First-principles data

one cesium atom on free-standing graphene with a six-atom hole (one ring) whose 6 rim atoms are replaced by oxygen (at the site where it adsorbs) was studied in r2SCAN+rVV10 (remark: the spin state depends on the k-mesh), where its Hirshfeld moment of Cs equals 0.00 μB and its net spin moment equals 0.65 μB.